Calculated properties

TiW2AgAl5 (space group Fmm2), (010) face, 13.5 Å thin film by DFT (PBEsol) -> mean distance to the nearest neighbour 2.617 Å, distance between the film's outermost nuclei 11.58 Å, shortest distance between two atoms 2.537 Å
In2GaPSb2 (space group P3m1), (11-20) surface, 6.5 Å film by TASK -> electron affinity 4.0 eV
Ga2Sn2Bi (space group P4/mbm), (100) face, 8.6 Å thin film by DFT-LDA -> surface energy 0.5 J/m2
Zr4NiS8 (space group C2/m) by DFT (PBEsol) -> bulk modulus 68 GPa